Q: What does r²SCAN give for cubic Al₃WSc₂ (310) in P4₃32, #212?
A: The work function is 3.75 eV.

Task: estimate the r²SCAN+rVV10 result for monoclinic SnTe₅ (111) in P2/m, #10.
Answer: work function 4.80 eV

Q: What does r²SCAN give for tetragonal Co₂FeTi (101) in P4/mmm, #123?
A: The work function is 4.28 eV.

Task: estimate the r²SCAN result for cubic GaPtSi (110) in F-43m, #216.
Answer: work function 4.80 eV

Q: What does r²SCAN give for tetragonal Ga₃Zr (213) in I4/mmm, #139?
A: The work function is 3.97 eV.

Task: estimate the r²SCAN result for orthorhombic RuNiTc₂ (010) in Cmcm, #63 (no spin).
Answer: work function 4.90 eV

Task: estimate the r²SCAN result for orthorhombic OsRuP (112) in Pnma, #62.
Answer: work function 4.78 eV

Task: estimate the r²SCAN+rVV10 result for tetragonal GaIn₂Rh (111) in P4₂/mnm, #136.
Answer: work function 4.26 eV

Task: estimate the r²SCAN+rVV10 result for orthorhombic CsB₂C₄N (100) in Amm2, #38.
Answer: work function 2.05 eV

Task: estimate the r²SCAN result for the (110) surface of RhAlGe in F-43m.
Answer: work function 4.64 eV

Q: What does r²SCAN give for tetragonal HgAgPd₄Y (112) in I-4m2, #119?
A: The work function is 4.37 eV.

Q: What does r²SCAN give for trigonal Al₆IrRu₂Li₃ (11-20) in P-3m1, #164?
A: The work function is 4.27 eV.

Task: estimate the r²SCAN result for orthorhombic TiGe (110) in Pnma, #62.
Answer: work function 4.05 eV

Q: What does r²SCAN give for the (001) surface of KIr2Ge2 in I4/mmm?
A: The work function is 1.69 eV.

Task: estimate the r²SCAN result for the (30-31) surface of Ag3Zn in P63/mmc.
Answer: work function 4.35 eV

Q: What does r²SCAN give for the (31-1) surface of La2Sc3O7 in C2/m?
A: The work function is 2.12 eV.

Q: What does r²SCAN give for the (131) surface of Ta2VC3 in C2/m?
A: The work function is 3.78 eV.

Q: What does r²SCAN give for orthorhombic AlCu (001) in Pnma, #62?
A: The work function is 4.70 eV.

Task: estimate the r²SCAN result for monoclinic Mg₃Er₄Si₂ (001) in P2/m, #10.
Answer: work function 3.50 eV

Task: estimate the r²SCAN result for monoclinic SnPdBa₂ (10-1) in P2₁/m, #11.
Answer: work function 2.17 eV

Q: What does r²SCAN give for rhombohedral Sc₃LiS₄ (0001) in R-3m, #166?
A: The work function is 2.44 eV.

Task: estimate the r²SCAN result for rhombohedral Hg₂Zr₂Hf₂C₃ (0001) in R-3m, #166.
Answer: work function 4.10 eV

Task: estimate the r²SCAN result for the (11-26) surface of SrY2Rh9 in R-3m.
Answer: work function 3.88 eV

Q: What does r²SCAN give for the (017) surface of VW2B4 in Immm?
A: The work function is 4.52 eV.